Computed values

r²SCAN run on Ga₅InN₃PAs₂ (space group Cm) finished: energy of formation = -0.11 eV/atom
HSE06 run on InCu₂Se₂S(010) (space group Cc), slab thickness = 5.9 Å finished: density of states within about 0.2 eV of the Fermi level = 0.466 states/eV per atom
MACE-MPA-0 (machine-learned potential) run on RuSr₃Sb₂O₆ (space group P3̄m1) finished: energy of formation = -1.76 eV/atom
vdW-DF2 run on Bi₂CaO₄ (space group C2/m), zirconium dopant on a bismuth site, on 1 of 8 sublattice sites (remark: doubtful) finished: net spin moment of the cell = 0.003 μB, largest spin moment on one atom = 0.001 μB
AM05 run on Ca4Mg3 (space group R-3), neutral Ca interstitial, 28-atom cell, Ca-rich (remark: doubtful: it includes the strain energy of another functional's geometry) finished: defect formation energy = 1.15 eV
LDA run on AlScLa₂O₆ (space group P2₁/c), lead dopant on an aluminum site, on 1 of 4 sublattice sites (remark: doubtful) finished: net spin moment of the cell = 0.015 μB, largest spin moment on one atom = 0.003 μB
r²SCAN-L run on ordered Ta₀.₇₅Nb₂.₂₅Cr (space group Pm3̄m) (remark: doubtful: it includes the strain energy of another functional's geometry) finished: energy of formation = 0.13 eV/atom
PBEsol run on AuBa₂P (space group R3̄m) finished: mean electron mass = 0.25 m_e
PET-OMAD-S (machine-learned potential) run on ordered Mg₀.₂Zn₀.₈Rh (space group P4/mmm) finished: energy of formation = -0.38 eV/atom
HSE06 run on GaAlZnSeTe₃ (space group P1) finished: hole mass (harmonic mean over directions) = 0.315 m_e, energy of mixing from ZnAl2SeTe3 and ZnGa2SeTe3 in the P1 structure = 0.772 meV/atom
mBEEF run on Pd₄P (space group I4₁/a) finished: density of states within about 0.2 eV of the Fermi level = 0.397 states/eV per atom
LDA run on VCrRbCl₆ (space group P312) (remark: doubtful: it includes the strain energy of another functional's geometry) finished: energy of formation = -1.59 eV/atom
HSE06 run on BeH2 (space group I-42d), neutral Be vacancy, 48-atom cell, Be-rich (remark: doubtful: it includes the strain energy of another functional's geometry) finished: defect formation energy = 2.56 eV
PBEsol run on NiPt₅Co₄ (space group P4/mmm) finished: lowest optical phonon at the zone centre (negative if imaginary) = 49.80 cm⁻¹
OFR2 run on Al₃Au₂Y₃ (space group P31m), nickel dopant on a gold site, on 1 of 6 sublattice sites (remark: doubtful: it includes the strain energy of another functional's geometry) finished: substitution energy = 0.79 eV
PBEsol run on TaSi2C3 (space group I-4m2), (100) surface, 4.8 Å film finished: density of states within about 0.2 eV of the Fermi level = 0.416 states/eV per atom
r²SCAN run on Al₃Ag₄Co (space group Pmm2), iron dopant on a cobalt site, on 1 of 4 sublattice sites finished: density of states within about 0.4 eV of the Fermi level = 0.395 states/eV per atom, spin polarisation near the Fermi level = -2.53 %, net spin moment of the cell = 2.57 μB, largest spin moment on one atom = 2.951 μB
r²SCAN run on Ag2N2C2SO (space group Pm) finished: hole mass (harmonic mean over directions) = 0.806 m_e
rev-vdW-DF2 run on ordered Hf₀.₇₅Ti₀.₂₅Te₂ (space group R3̄m), freestanding sheet, 3 layers thick finished: work function = 5.01 eV
HSE06 run on GaRu₂V₂(010) (space group Cmcm), slab thickness = 10.6 Å (remark: doubtful: it includes the strain energy of another functional's geometry) finished: surface energy = 3.59 J/m2
TASK run on CdCl2-type nickel(IV) oxide, freestanding sheet, thickness 1 layer finished: ionization energy = 8.64 eV
r²SCAN run on SrNiF4, (010) film, about 7 Å thick (on the ordered crystal's own axes), with Br for the outermost F finished: ionization energy = 7.24 eV
r²SCAN+SOC run on GaPtSc (space group P6̄m2), niobium dopant on a scandium site, on 1 of 12 sublattice sites (remark: doubtful: it includes the strain energy of another functional's geometry) finished: substitution energy = 1.30 eV
PBEsol run on NiPdBaO₄ (space group Imma) (remark: doubtful: the moment doesn't fit the electron count, so bands are partly filled on this k-mesh) finished: largest spin moment on one atom = 1.423 μB
PBEsol run on CoRuTi₂Si₂ (space group Pmn2₁) finished: energy of formation = -0.85 eV/atom
PBEsol run on PtNa₂Se₂(100) (space group Cmc2₁), slab thickness = 5.6 Å finished: surface energy = 1.01 J/m2
LDA run on Zn₂MgTe₃(100) (space group I4̄m2), slab thickness = 6.5 Å finished: ionization energy = 5.55 eV
PBEsol run on SnZn₈Mg₃ (space group P3m1), neutral magnesium antisite on the zinc site (site 2 of 4), 36-atom host supercell, chemical potentials taken from the elemental phases finished: defect formation energy = 0.11 eV
PBEsol run on Al₃Rh₂Ir (space group P4/mmm) finished: elastic constant C33 = 346.4 GPa, elastic constant C44 = 126.8 GPa, Poisson's ratio (Hill average) = 0.284, longitudinal speed of sound in a polycrystal = 6.111 km/s, transverse speed of sound in a polycrystal = 3.359 km/s, elastic Debye temperature = 471.6 K
r²SCAN run on Pd₆FeHf (space group P6₃/mmc), neutral palladium-site vacancy (site 2 of 2), 32-atom host supercell finished: mean outward shift of the defect site's first shell of neighbours = -0.029 Å, largest shift of a host atom = 0.090 Å
PBEsol run on AlGa₂BAs₄ (space group Cm), neutral arsenic-site vacancy (site 4 of 4), 48-atom host supercell, chemical potentials taken from the elemental phases finished: defect formation energy = 3.29 eV
HSE06 run on Cu2ZnSnS4 (space group Pmn21), Ge substituting for Sn, 1 in 4 finished: calculated widest gap near the Fermi level = 1.445 eV, calculated gap between filled and empty levels = 1.445 eV